Simulation summary

[TASK] oxygen vacancy near the a-ZrO2/a-SiO2 interface, 5.7 Å into the amorphous ZrO2 from interface 2, at a site bonded to 3 Zr (remark: one site in one model; a lower structure may be missing; the same calculation in HSE06 missed its lab check): E(+2/+1) − E_V, with E_V of amorphous ZrO2 = 3.07 eV
[HSE06 hybrid DFT] an O vacancy with added H near the interface of amorphous ZrO2 on amorphous Al2O3, 0.1 Å into the amorphous Al2O3 from interface 1 (remark: one site in one model; the defect moves or rebonds away from this site; includes a wider rearrangement of the stack; this method missed its lab check): E(+1/0) − E_V, with E_V of amorphous ZrO2 = 4.22 eV